{"compound": "Pd14MnW", "space_group": "P4/mmm", "method": "HSE12", "average DOS within approximately ±0.4 eV of the Fermi level [states/eV per atom]": 0.518, "spin polarization near the Fermi level [%]": -13.15, "largest on-site spin moment [μ_B]": 4.514}
{"compound": "rutile IrO2", "system": "neutral V_O, 24-site supercell", "method": "PBEsol", "average DOS within approximately ±0.4 eV of the Fermi level [states/eV per atom]": 0.479}
{"compound": "IrLa", "space_group": "P63/mmc", "method": "BEEF-vdW", "average DOS within approximately ±0.4 eV of the Fermi level [states/eV per atom]": 0.452}
{"compound": "AlCu3Ni4", "space_group": "Pmm2", "system": "neutral Ni_Cu (site 2 of 3), 32-site supercell", "method": "HSE06", "average DOS within approximately ±0.4 eV of the Fermi level [states/eV per atom]": 0.484}
{"compound": "ZrHf2Mg", "space_group": "P4mm", "system": "Zn_Mg, sublattice concentration 1/9", "method": "PBEsol", "average DOS within approximately ±0.4 eV of the Fermi level [states/eV per atom]": 0.900}
{"compound": "CrMnYSi2", "space_group": "I-4m2", "system": "La_Y, sublattice concentration 1/5", "method": "PBEsol", "average DOS within approximately ±0.4 eV of the Fermi level [states/eV per atom]": 0.897, "spin polarization near the Fermi level [%]": -6.29, "total magnetization of the cell [μ_B]": 0.877, "largest on-site spin moment [μ_B]": 2.249}
{"compound": "SnGeTe3", "space_group": "Ima2", "system": "In_Sn, sublattice concentration 1/6", "method": "PBEsol", "average DOS within approximately ±0.4 eV of the Fermi level [states/eV per atom]": 0.364}
{"compound": "PtRh2Y5", "space_group": "Fmmm", "method": "OFR2", "average DOS within approximately ±0.4 eV of the Fermi level [states/eV per atom]": 0.827}
{"compound": "Ti4GaC2", "space_group": "Cmcm", "method": "r2SCAN+SOC", "average DOS within approximately ±0.4 eV of the Fermi level [states/eV per atom]": 0.485}
{"compound": "AlCu4Hf", "space_group": "F-43m", "system": "neutral Cu_Hf, 48-site supercell", "method": "OFR2", "average DOS within approximately ±0.4 eV of the Fermi level [states/eV per atom]": 0.354}
{"compound": "Nb2Ti3CN4", "space_group": "I4mm", "system": "neutral V_N (site 2 of 4), 50-site supercell", "method": "HSE06", "average DOS within approximately ±0.4 eV of the Fermi level [states/eV per atom]": 0.305}
{"compound": "In2CuAu3", "space_group": "P4mm", "method": "r2SCAN+SOC", "average DOS within approximately ±0.4 eV of the Fermi level [states/eV per atom]": 0.320}
{"compound": "PdZn5", "space_group": "P-62m", "system": "neutral Pd vacancy, 36-atom cell", "method": "LDA", "average DOS within approximately ±0.4 eV of the Fermi level [states/eV per atom]": 0.259}
{"compound": "ZnNiPtHf", "space_group": "F-43m", "method": "PBEsol", "average DOS within approximately ±0.4 eV of the Fermi level [states/eV per atom]": 0.596}
{"compound": "Ga5Cu6Sc3", "space_group": "C2/m", "system": "neutral V_Ga (5-fold site), 28-site supercell", "method": "r²SCAN", "average DOS within approximately ±0.4 eV of the Fermi level [states/eV per atom]": 0.480}
{"compound": "Ta5Al3", "space_group": "Fmmm", "system": "Sn substituting for Ta (14-fold site), 1 in 20", "method": "r²SCAN", "average DOS within approximately ±0.4 eV of the Fermi level [states/eV per atom]": 0.429}
{"compound": "RuNbO4", "space_group": "I41md", "method": "r²SCAN", "average DOS within approximately ±0.4 eV of the Fermi level [states/eV per atom]": 0.232, "spin polarization near the Fermi level [%]": -37.61, "largest on-site spin moment [μ_B]": 0.661}
{"compound": "Ga2TaSr3O9", "space_group": "P-3m1", "method": "vdW-DF3-opt1", "average DOS within approximately ±0.4 eV of the Fermi level [states/eV per atom]": 0.454}
{"compound": "Ga2ScLa", "space_group": "P4/mmm", "system": "Li_Ga, doped with 25% lithium", "method": "revTPSS", "average DOS within approximately ±0.4 eV of the Fermi level [states/eV per atom]": 0.654}
{"compound": "CoIr2Mn", "space_group": "P4/mmm", "system": "Fe_Mn, sublattice concentration 1/8", "method": "r2SCAN+rVV10", "remark": "doubtful: the run may have ended in a false, metastable or unconverged electronic or spin state", "average DOS within approximately ±0.4 eV of the Fermi level [states/eV per atom]": 0.989, "spin polarization near the Fermi level [%]": 12.08, "total magnetization of the cell [μ_B]": 42.27, "largest on-site spin moment [μ_B]": 3.323}
{"compound": "Sn8Ni7", "space_group": "P2/m", "system": "neutral Ni_Sn (next to 7 Ni), 30-site supercell", "method": "HSE06", "average DOS within approximately ±0.4 eV of the Fermi level [states/eV per atom]": 0.359}
{"compound": "Al9NbTa2", "space_group": "I4/mmm", "system": "Pb_Al (site 4 of 4), sublattice concentration 1/36", "method": "r2SCAN+rVV10", "average DOS within approximately ±0.4 eV of the Fermi level [states/eV per atom]": 0.158}
{"compound": "MnAu5In", "space_group": "P4/mmm", "method": "PBEsol", "average DOS within approximately ±0.4 eV of the Fermi level [states/eV per atom]": 0.436, "spin polarization near the Fermi level [%]": -24.29, "largest on-site spin moment [μ_B]": 4.113}
{"compound": "La6PtMg2", "space_group": "P-62m", "method": "r²SCAN", "average DOS within approximately ±0.4 eV of the Fermi level [states/eV per atom]": 1.086}